{"formula": "pristine TiN (100) facet", "case": "surface Ti atom (bonded to 5 N, and to Si of the adsorbate; 0.1 Å below the adsorbate-free surface's top heavy atom) beside reacted SiI4 (split into I3Si (on Ti) and I (on Ti)), adsorption density 0.86 nm⁻²", "xc": "PBEsol ΔSCF on r2SCAN+rVV10 geometries", "remark": "its lab check passed, but had no case like this; other products may be lower", "ΔBE(Ti 2p3/2) vs. the substrate peak [eV]": -0.05}